Simulation summary

r2SCAN run on Cr3Mg2YS8 (space group R-3m) finished: mean phonon frequency (Y) = 150 cm-1, mean phonon frequency (Mg) = 253 cm-1, mean phonon frequency (Cr) = 222 cm-1, mean phonon frequency (S) = 256 cm-1
r²SCAN with spin–orbit coupling run on C14 Al2Hf (remark: The undoped crystal's own electrons and holes change the coefficient by 10 μV/K or more up to 10²¹ per cm³ at 300 K, up to 10²¹ at 600 K and up to 10²¹ at 900 K, and the second set's often at heavier doping and lower temperature too. Those values, of which some even have their sign reversed, hang on the overlap, and on giving electrons and holes the same relaxation time. HSE06 gives these bands no gap) finished: undoped Seebeck coefficient with scattering by density of states (300 K) = -26 μV/K, undoped Seebeck coefficient with scattering by density of states (600 K) = -38 μV/K, undoped Seebeck coefficient with scattering by density of states (900 K) = -38 μV/K
r²SCAN with spin–orbit coupling run on HfZrON2 (space group I4mm), electrons finished: Seebeck coefficient at 300 K (doping 1e+18 per cm³) = -501 μV/K, Seebeck coefficient at 300 K (doping 1e+19 per cm³) = -304 μV/K, Seebeck coefficient at 300 K (doping 1e+20 per cm³) = -116 μV/K, Seebeck coefficient at 300 K (doping 1e+21 per cm³) = -15 μV/K
r2SCAN run on Cu3CaBa4O9 (space group Pm-3n) finished: mean on site force constant (Ba) = 93 N/m, mean on site force constant (Ca) = 183 N/m, mean on site force constant (Cu) = 294 N/m, mean on site force constant (O) = 134 N/m
r²SCAN with spin–orbit coupling run on Sn2BaO3 (space group Imma), electron transport (remark: The undoped crystal's own electrons and holes change the coefficient by 10 μV/K or more up to 10¹⁸ per cm³ at 900 K, and the second set's often at heavier doping and lower temperature too. Those values hang on the gap, and on giving electrons and holes the same relaxation time. r2SCAN usually makes a gap too narrow. HSE06 gives these bands a gap of 1.28 eV) finished: highest power factor over relaxation time (300 K) = 7.6 ×10¹⁰ W/(m K² s), highest power factor over relaxation time (600 K) = 19 ×10¹⁰ W/(m K² s), highest power factor over relaxation time (900 K) = 32 ×10¹⁰ W/(m K² s)
HSE06 with spin–orbit coupling run on Zn2PdO4 (space group Imma) finished: undoped Seebeck coefficient (900 K) = -427 μV/K
r²SCAN+U+rVV10 run on Ga2NiCl8 (space group C2/c), at 300 kelvin finished: median speed (heat carriers along the worst direction) = 0.98 km/s, median lifetime (heat carriers along the worst direction) = 6.9 ps
r²SCAN with spin–orbit coupling run on Ca2BiIrO8 (space group Cmmm) (remark: The undoped crystal's own electrons and holes change the coefficient by 10 μV/K or more up to 10¹⁹ per cm³ at 600 K and up to 10²⁰ at 900 K, and the second set's often at heavier doping and lower temperature too. Those values hang on the gap, and on giving electrons and holes the same relaxation time. r2SCAN usually makes a gap too narrow. HSE06 gives these bands a gap of 1.25 eV) finished: undoped conductivity over relaxation time (300 K) = 0.0011 ×10¹⁸ per Ω m s, undoped conductivity over relaxation time (600 K) = 0.21 ×10¹⁸ per Ω m s, undoped conductivity over relaxation time (900 K) = 1.2 ×10¹⁸ per Ω m s
r²SCAN with spin–orbit coupling run on LaAsS (space group Pnma) (remark: The undoped crystal's own electrons and holes change the coefficient by 10 μV/K or more up to 10¹⁸ per cm³ at 300 K, up to 10¹⁹ at 600 K and up to 10²⁰ at 900 K, and the second set's often at heavier doping and lower temperature too. Those values, of which some even have their sign reversed, hang on the gap, and on giving electrons and holes the same relaxation time. r2SCAN usually makes a gap too narrow. HSE06 gives these bands a gap of 0.11 eV) finished: undoped Seebeck coefficient (c, 300 K) = 33 μV/K, undoped Seebeck coefficient (c, 600 K) = 28 μV/K, undoped Seebeck coefficient (c, 900 K) = 4 μV/K
r2SCAN run on Ba3Sc2WO9 (space group P-3m1) finished: electronic permittivity = 4.56, ionic permittivity = 28.3, refractive index = 2.14, birefringence = 0.014, reflectance below the gap = 0.131, electronic polarisability = 27.2 Å³ per formula unit
r2SCAN run on ordered RuSb1.5P0.5 (space group Pm) (remark: without LO-TO splitting) finished: top optical phonon = 372 cm-1
r2SCAN run on GaTb3O6 (space group Cmc2_1) finished: electronic permittivity = 3.90, ionic permittivity = 9.53, refractive index = 1.98, birefringence = 0.037, reflectance below the gap = 0.108, electronic polarisability = 15.8 Å³ per formula unit